{"compound": "beta-Si3N4", "space_group": "P63/m", "system": "silicon–nitrogen divacancy, at the N site with 3 Si neighbors (average distance 1.73 Å), spin moment 1 μB in the 0 charge state and 0 μB in the -1 charge state, with the -1 charge state in a metastable structure", "method": "HISS + one-dimensional multiphonon theory with HSE06 coupling", "remark": "from an extrapolated curve; other routes probably dominate; such values missed their lab check badly, and real capture can be far faster", "direct multiphonon hole capture cross-section at room temperature, charge state -1 [cm²]": 1.9e-18}
{"compound": "dissociative electron attachment to gas-phase CF3OCHF2 yielding rearranged CF3OCHF⁻ and F", "system": "parent molecule: difluoromethyl trifluoromethyl ether", "method": "ωB97M-V//ωB97X-D3(BJ)", "remark": "not checked against measurements", "thermochemical threshold at 0 K [eV]": 2.00}
{"compound": "YAG (Y3Al5O12)", "space_group": "Ia-3d", "system": "Si at the O position", "method": "r²SCAN", "minimum Si–O interatomic distance in charge state 0 [Å]": 1.87, "Si dopant offset from the lattice site at q = 0 [Å]": 0.70, "minimum Si–Al interatomic distance in charge state -1 [Å]": 2.17, "Si dopant offset from the lattice site at q = -1 [Å]": 0.51, "minimum Si–Al interatomic distance in charge state -2 [Å]": 2.16, "Si dopant offset from the lattice site at q = -2 [Å]": 0.55}
{"compound": "Si", "system": "Te–vacancy pair, charge +1, spin 1/2, about Cs symmetry, nucleus: Si with 4 Si at 2.36 Å, 3.81 Å from the atom with the most spin", "method": "PBEsol on HSE06 geometries", "remark": "the isotropic part lacks core polarization", "isotropic HFCC of ²⁹Si [MHz]": -18.5, "silicon-29 dipolar hyperfine coupling constant (A∥ − A_iso)/2 [MHz]": -4.21}
{"compound": "amorphous mixed oxide of indium, gallium and zinc in the atomic proportions 1:1:4", "system": "O atom (bonded to 1 In and 3 Zn; 3.90 Å from the defect) at an O vacancy (charge +2; the missing O was bonded to 1 Ga and 3 Zn; nearest metals Zn at 2.2 Å, Zn at 2.4 Å, Ga at 2.4 Å, Zn at 2.6 Å and Ga at 3.1 Å)", "method": "r²SCAN", "remark": "not checked against measurements; a learned potential made the glass; without the cell's charged background, about 0.2 eV higher per unit of positive charge; with the core hole its sign may differ", "O 1s BE shift (initial state only) vs. mean O BE of the defect-free film [eV]": 0.09, "initial-state O 1s core-level binding energy shift relative to the same atom in the defect-free structure [eV]": 0.18}
{"compound": "N on O's site in amorphous InGaZnO4", "system": "at an O site originally bonded to Ga at 1.86 Å, Zn at 1.97 Å, In at 2.21 Å, Fermi level at the conduction band minimum, against ½N2 and ½O2", "method": "DD-PBE0", "remark": "a learned potential made the glass; not checked against measurements, and a related check on crystals missed; a single hole may be bound too weakly; one site in one model", "formation energy at charge 0 [eV]": 4.77}
{"compound": "C", "space_group": "Fd-3m", "system": "Ca on C's site, charge -1, 1 unpaired electron, no free-carrier scattering, 1e20 defects/cm³", "method": "HSE06 (partly with r2SCAN force constants) + T-matrix and Boltzmann transport", "remark": "the same calculation in r2SCAN missed its lab check on dopants that give free carriers; leaves out scattering by the defect's spin or reorientation; from a small supercell, whose images affect the defect strongly", "mode-averaged phonon-defect scattering rate at 4 THz with only the interatomic force constants (IFCs) perturbed [ns⁻¹]": 2.2, "mode-averaged phonon-defect scattering rate at 6 THz with only the interatomic force constants (IFCs) perturbed [ns⁻¹]": 290, "mode-averaged phonon-defect scattering rate at 8 THz with only the interatomic force constants (IFCs) perturbed [ns⁻¹]": 120, "mode-averaged phonon-defect scattering rate at 12 THz with only the interatomic force constants (IFCs) perturbed [ns⁻¹]": 190, "mode-averaged phonon-defect scattering rate at 16 THz with only the interatomic force constants (IFCs) perturbed [ns⁻¹]": 160, "mode-averaged phonon-defect scattering rate at 24 THz with only the interatomic force constants (IFCs) perturbed [ns⁻¹]": 130}
{"compound": "monoclinic (P21/c) HfO2 with Zr on 25% of the cation sites, with the dopants filling adjacent cation planes in turn, normal to the polar phase's b axis", "system": "stress-free, Hf24Zr8O64 cell", "method": "r²SCAN", "remark": "not checked against measurements", "⟨ε∞⟩": 4.63}
{"compound": "SiBr3CH3(a) → SiBr3(a) + CH3(a) at the Si-terminated WSi2(112) surface, tetragonal polymorph", "method": "RPBE//rev-vdW-DF2", "remark": "the reactant is unbound in this method, so this means little", "forward barrier Ea,fwd, referenced to the adsorbed reactant [eV]": 1.59}
{"compound": "dried amorphous SiO2, with strained, exposed Si and 1.4 free OH per nm²", "system": "N atom (bonded to N and C, and to Si of the surface) of intact adsorbed benzotriazole, coverage 0.69 per nm²", "method": "r2SCAN+rVV10", "remark": "one small patch, and a learned potential made the glass; the surface is metastable, as it has a lower form", "length of the N–N bond [Å]": 1.30, "length of the N–C bond [Å]": 1.38, "d(N–Si_surf) [Å]": 1.89, "z − z(top heavy atom of the adsorbate-free surface) [Å]": 0.2}
{"compound": "lanthanum- and scandium-doped Pca2_1 Hf0.5Zr0.5O2 with the two dopants on 6.25% and 6.25% of the cation sites respectively and 3.12% of the O sites vacant for charge compensation", "system": "fully relaxed, single Hf14Zr14La2Sc2O62 SQS", "method": "r2SCAN+rVV10", "remark": "the polar phase is strongly distorted", "tr(ε^S)/3 (static, relative)": 25.7, "static dielectric constant along the long a axis at fixed strain": 21.6, "static dielectric constant along b at fixed strain": 26.2, "static dielectric constant along the polar c axis at fixed strain": 29.4}
{"compound": "reaction Rh(CH2CHCHCH2)(Cp)* + O* → Rh(Cp)* + CH2CHCHCH2O* on Rh(111)", "method": "RPBE//rev-vdW-DF2", "remark": "DFT didn't follow the whole path", "activation barrier from reactants adsorbed at infinite separation [eV]": 2.58}